Computed values

Formula & Symmetry & Case & Method & Remark & Result \\
\hline
zirconium nitride (ZrN) & Fm-3m & [221] tensile deformation with full transverse and shear relaxation & r²SCAN & - & minimum eigenvalue of the acoustic tensor at 22.5% tensile strain 0.4 GPa \\
interstitial carbon near the 4H-SiC(0001)/Al2O3 interface & - & Si-face (0001) 4H-SiC/a-Al2O3 interface 1, 3.1 Å on the Al2O3 side, bonded to 1 Al + 2 O in the +2 state and to 4 Al in the -4 state & HSE & one site in one model; a metastable level; includes a wider rearrangement of the stack; its depth differs with its charge; this method missed its lab check & thermodynamic charge-state transition energy (-1/-2) measured from the valence band top of 4H-SiC 2.02 eV; (-1/-2) level below EC of 4H-SiC 1.12 eV; (-1/-2) charge transition level above the VBM of amorphous Al2O3 3.92 eV; trap depth below the conduction band of amorphous Al2O3, -1/-2 transition 1.52 eV \\
CH2CHCH2 loss from Mo(CH2CHCH2)4* to give Mo(CH2CHCH2)3* and CH2CHCH2* on Mo(110) with a pre-existing adlayer of 2.9 CH2CHCH2 per nm² & - & lateral cell area: 1.75 nm² & harmonic transition-state theory on RPBE//rev-vdW-DF2 & the layer rearranges into a higher form than its reference, and a lower one may exist; the search may have missed a lower arrangement of the layer; any barrier to entering the layer is left out; no saddle, and the path may rise further; may be too fast, as any rise to the separated fragments isn't counted & common logarithm of the reaction probability per surface collision from the gas phase at 300 °C, layer blocking not included -14.2 \\
a free-standing (011) film of 4 cation layers cut from polar orthorhombic (Pca21) ZrO2 & - & polar axis c, with 3 H2O taken up on each face and 1 × (H⁺ taken off on the positive face and H⁺ added on the negative face) per 38 Å² cell & r²SCAN on r²SCAN+rVV10 geometries & not checked against measurements; some molecules are loosely bound and turn easily; sensitive to the arrangement of H & difference in vacuum energy level, positively poled face minus negatively poled face -0.74 eV \\
Ni(iPr-dad)2 adsorbed on Ni/Si-terminated NiSi(111) precovered with 0.6 iPr-dad per nm² & - & 1.54 nm² cell, iPr-dad: 1,4-diisopropyl-1,4-diazabutadiene & r²SCAN+rVV10//rev-vdW-DF2 & the same calculation in rev-vdW-DF2 missed its lab check on clean surfaces; the layer rearranges into a higher form than its reference, and a lower one may exist & ΔE_ads (negative for stable adsorption) -1.60 eV; E_ads − E_ads(clean surface), positive if weaker 0.49 eV \\
HfZrO4 & Pc & Al on Zr's site next to W on Hf's site, polar orthorhombic phase, Hf and Zr in alternate (001) planes, charge 0, spin 1/2, about C1 symmetry, nucleus: Hf with 7 O at 2.03 to 2.35 Å, 3.51 Å from the atom with the most spin & DD-PBE0 on HSE06 geometries & - & local spin population from Voronoi analysis 0.003 electrons \\
amorphous InZnO_x (In/Zn = 2/1) & - & H atom (of a hydroxyl; nearest O at 0.971 and 2.10 Å; its O has Zn at 2.03 Å (which has 5 O), Zn at 2.05 Å (4 O), Zn at 2.18 Å (6 O)) at interstitial H (charge -1; as a hydroxyl; nearest metals Zn at 2.4 Å, Zn at 2.5 Å, Zn at 2.5 Å, Zn at 2.6 Å and In at 3.0 Å) & LAK on r²SCAN geometries & such values missed their lab check, which had only other elements; a learned potential made the glass; it may ionize in a larger cell; metals trap two of the electrons, and in HSE06 such forms are almost never as stable as charge +1 & ²H NMR quadrupolar coupling parameter C_Q 0.278 MHz; asymmetry parameter of the nuclear quadrupole interaction 0.06 \\
4H-silicon carbide & - & Ge-on-Si substitution next to a vacancy on the Si sublattice, both defect sites at hexagonal (h) Si positions, net magnetization 2 μB in charge state 0 and 3 μB in charge state -1, with charge state 0 in a metastable structure & DD-r²SCAN & the same atoms are lower as another defect; may be a broken-symmetry spin state; the pair isn't bound at some charges & ΔQ (0/-1) 0.66 amu^½ Å; maximum ionic displacement between the 0 and -1 charge states 0.06 Å \\
InAlP2 & P-4m2 & W-on-In substitution & r²SCAN with HSE06 band edges & spin-orbit coupling matters here, and is left out; less sure for a partly filled d or f shell; a charge may not be stable & (2+/+) CTL above the VBM 0.20 eV; (2+/+) CTL below the CBM 2.06 eV \\
amorphous 3:1:2 indium-gallium-zinc oxide & - & O atom (neighbours Ga at 1.95 Å (which has 4 O), In at 2.15 Å (5 O), In at 2.17 Å (6 O), Zn at 2.28 Å (4 O); 2.02 Å from the defect) at an O vacancy holding one H (charge -1; as H on metal; the missing O was bonded to 1 In and 2 Zn; nearest metals Zn at 1.8 Å, Zn at 2.0 Å, In at 2.1 Å, In at 3.3 Å and Ga at 3.4 Å) & r²SCAN & not checked against measurements; a learned potential made the glass; it may ionize in a larger cell; metals trap two of the electrons, and in HSE06 such forms are almost never as stable as charge +1; without the cell's charged background, about 0.2 eV higher per unit of positive charge; with the core hole its sign may differ & initial-state O 1s core-level binding energy shift relative to the O average in the defect-free film -0.01 eV; initial-state O 1s core-level binding energy shift relative to the same atom in the defect-free structure -0.81 eV \\
m-hafnium oxide & - & W-on-Hf substitution next to a vacancy on the Hf sublattice, net spin moment: 2 μB for charge +2, 1 μB for charge +1 & r²SCAN & the same atoms are lower as another defect; the pair isn't bound at some charges; from an extrapolated curve; such values missed their lab check & Franck–Condon relaxation energy in charge state +2 after a vertical transition from charge state +1 1.15 eV; Huang–Rhys factor in charge state +2, starting from the geometry of charge state +1 38 \\
ZrO2 (polar orthorhombic, No. 29) doped with Y on 3.12% of cation sites and Cl on 1.56% of anion sites & - & zero stress, one Zr31YO63Cl SQS supercell, coherent switching, oxygen moving across the cation planes, Pbcm pathway & r²SCAN+rVV10 & not checked against measurements & polarisation switching barrier 123.3 meV per formula unit; energy of the switched state referenced to the as-built state, dopants staying on the same sites 5.2 meV per formula unit; c-axis spontaneous polarization, half the polarization change on switching 64.4 μC cm⁻² \\
amorphous In2O3 & - & In atom (with a share of the trapped electrons; neighbours O at 2.09, 2.27, 2.30 and 2.61 Å; nearest metal In at 2.80 Å; 1.85 Å from the defect) at an O vacancy (charge 0; the missing O was bonded to 3 In; nearest metals In at 1.9 Å, In at 2.0 Å, In at 2.3 Å, In at 2.5 Å and In at 3.4 Å) & r²SCAN & not checked against measurements; a learned potential made the glass; it may ionize in a larger cell; includes a lasting rearrangement of the glass; with the core hole its sign may differ & initial-state In 1s core-level binding energy shift relative to the In average in the defect-free film 0.75 eV; initial-state In 1s core-level binding energy shift relative to the same atom in the defect-free structure 0.41 eV \\
SiCH3* + H* -> CH4* + Si* step on the W(110) slab & - & - & harmonic transition-state theory on r²SCAN+rVV10//rev-vdW-DF2 & the same calculation in rev-vdW-DF2 missed its lab check on barriers; only an estimate, as no saddle converged & log10 of the forward reaction rate per site in s⁻¹ at unit coverages and 200 °C -4.8; log10 of the forward reaction rate per site in s⁻¹ at unit coverages and 300 °C -1.7; log10 of the forward reaction rate per site in s⁻¹ at unit coverages and 400 °C 0.4; 300 °C reverse rate constant per site at unit coverages, log10(k/s⁻¹) 5.9 \\
OsAl & Pm-3m & freestanding 1.91-nm-thick (110)-oriented thin film, 9-layer slab at 300 K, current in the [1-10] direction & r²SCAN & not checked against measurements & ballistic-limit G/W (chemical potential shift Δμ = -0.2 eV) 25.0 G₀/nm; ballistic-limit G/W (chemical potential shift Δμ = -0.1 eV) 24.7 G₀/nm; ballistic-limit G/W (chemical potential shift Δμ = +0.1 eV) 22.5 G₀/nm; ballistic-limit G/W (chemical potential shift Δμ = +0.2 eV) 21.1 G₀/nm \\
alpha-Al2O3 & R-3c & Ge on Al's site next to Zr on Al's site, charge +1, spin 1/2, about C3 symmetry, nucleus: O with 4 Al at 1.86 to 1.98 Å, 4.89 Å from the atom with the most spin, mean of 3 alike & r²SCAN on HSE06 geometries & this charge is never the stable one; in a test radical the isotropic part was over 25% off the all-electron value & isotropic hyperfine interaction with the oxygen-17 nucleus -4.04 MHz; electron–nuclear dipolar coupling constant T for ¹⁷O (A∥ = A_iso + 2T) -0.98 MHz \\